{"compound": "SrZn3Ga2 intermetallic", "space_group": "C2/m, No. 12", "method": "r²SCAN", "D(EF) [per eV per atom]": 0.32}
{"compound": "ScTiPt6 intermetallic", "space_group": "P4/mmm, No. 123", "method": "r²SCAN", "D(EF) [per eV per atom]": 0.43}
{"compound": "Ba4GeSb", "space_group": "C2/c, No. 15", "method": "r²SCAN", "D(EF) [per eV per atom]": 0.47}
{"compound": "Ti2Fe4Al3 intermetallic", "space_group": "P-3m1, No. 164", "method": "r²SCAN", "D(EF) [per eV per atom]": 0.17}
{"compound": "Cu7Zn4Ge", "space_group": "P-1", "method": "r²SCAN", "D(EF) [per eV per atom]": 0.24}
{"compound": "barium zirconium oxide Ba2Zr6O13", "space_group": "C2/m, No. 12", "method": "r²SCAN", "D(EF) [per eV per atom]": 0.076}
{"compound": "neodymium cobalt silicide NdCoSi3", "space_group": "I4mm, No. 107", "method": "r²SCAN", "D(EF) [per eV per atom]": 0.34}
{"compound": "Ag3TeS", "space_group": "R-3, No. 148", "method": "r²SCAN", "D(EF) [per eV per atom]": 0.55}
{"compound": "potassium plutonium osmium oxide K2PuOs3O12", "space_group": "C2, No. 5", "method": "r²SCAN", "D(EF) [per eV per atom]": 0.36}
{"compound": "TiMnAl6 intermetallic", "space_group": "P4/mmm, No. 123", "method": "r²SCAN", "D(EF) [per eV per atom]": 0.27}
{"compound": "CaZr2F11", "space_group": "Ibam", "method": "r²SCAN", "D(EF) [per eV per atom]": 0.72}
{"compound": "zirconium iron ruthenium carbide ZrFeRu2C", "space_group": "P4/mmm, No. 123", "method": "r²SCAN", "D(EF) [per eV per atom]": 0.24}
{"compound": "Ca2Ni4Ge3Sb", "space_group": "P-4m2", "method": "r²SCAN", "D(EF) [per eV per atom]": 0.50}
{"compound": "Ag2TeSe4", "space_group": "Pbam, No. 55", "method": "r²SCAN+rVV10", "D(EF) [per eV per atom]": 0.50}
{"compound": "Ba2InSn2 intermetallic", "space_group": "C2/m, No. 12", "method": "r²SCAN", "D(EF) [per eV per atom]": 0.17}
{"compound": "LaPd7Cu5 intermetallic", "space_group": "Imm2, No. 44", "method": "r²SCAN", "D(EF) [per eV per atom]": 0.28}
{"compound": "FePd9Sn2 intermetallic", "space_group": "P4/mmm, No. 123", "method": "r²SCAN", "D(EF) [per eV per atom]": 0.46}
{"compound": "Ba3Ag2Au", "space_group": "Cmmm", "method": "r²SCAN", "D(EF) [per eV per atom]": 0.92}
{"compound": "CaAu3Si", "space_group": "P4/nmm", "method": "r²SCAN", "D(EF) [per eV per atom]": 0.41}
{"compound": "GaSn5 intermetallic", "space_group": "Cmmm, No. 65", "method": "r²SCAN", "D(EF) [per eV per atom]": 0.51}
{"compound": "Ca2Rh5B2Sb", "space_group": "P4/mbm", "method": "r²SCAN", "D(EF) [per eV per atom]": 0.45}
{"compound": "Sc2Zr4C3S3", "space_group": "C2/c", "method": "r²SCAN", "D(EF) [per eV per atom]": 0.37}
{"compound": "tau-boride Al3Ni20B6", "method": "r²SCAN", "D(EF) [per eV per atom]": 0.44}
{"compound": "Mn3FeSi4", "space_group": "R3", "method": "r²SCAN", "D(EF) [per eV per atom]": 0.29}